Within r²SCAN on r²SCAN+rVV10 geometries, a C atom (in C2H6N; bonded to 3 H and N; one of 2 alike) of the adsorbed product of the step HfCp(NMe2)3 → Hf(C5H5)(NMe2)2* + NMe2* on bare TiN(100) surface (coverage 0.86 per nm²) (remark: the program warned about the relaxation's electronic state; the product may have lower forms) is found to have a Bader effective charge of carbon in the ground state of 0.35 e.